{"compound": "AlN(10-10), with one F on each top Al and one H on each top N", "system": "etch step *NH + HI(g) → I (on 1 Al) + *NH-H (HI splitting its H-I bond), 0.93 nm² cell", "method": "r²SCAN+rVV10", "remark": "so low a frequency is only rough", "transition-state imaginary frequency ν‡ (lower limit) [cm^-1]": 158}
{"compound": "tetragonal strontium titanium trioxide", "system": "Ir_Ti, M_tot = 2 μ_B at q = +1, M_tot = 1 μ_B at q = 0", "method": "HSE06 hybrid DFT", "remark": "depends on the cell's size; may include a distortion of the host itself; such values missed their lab check", "FWHM at 0 K of the luminescence from hole capture by a centre of charge 0 [eV]": 0.52}
{"compound": "amorphous Ga-Zn oxide (Ga:Zn = 2:1)", "system": "Ga atom (bonded to 4 O; 3.93 Å from the defect) at an O vacancy holding one H (charge +1; as H on metal; the missing O was bonded to 2 Ga and 2 Zn; nearest metals Zn at 1.9 Å, Ga at 1.9 Å, Zn at 2.4 Å, Ga at 2.4 Å and Zn at 3.4 Å)", "method": "HSE06 on r²SCAN geometries", "remark": "such values missed their lab check; a learned potential made the glass; the sign means little, as η is near 1", "⁷¹Ga quadrupole coupling constant (C_Q) [MHz]": 13.9}
{"compound": "In substituting for Hf near the a-HfO₂/a-InGa₃Zn₂O₈ interface", "system": "0.4 Å deep in the a-HfO₂ layer measured from interface 1, bonded to 6 O", "method": "HISS", "remark": "one site in one model; shallow levels aren't counted", "q(E_F = E_VBM), a-InGa₃Zn₂O₈ [e]": 1, "stable charge state at the CBM of amorphous InGa₃Zn₂O₈ [e]": -1}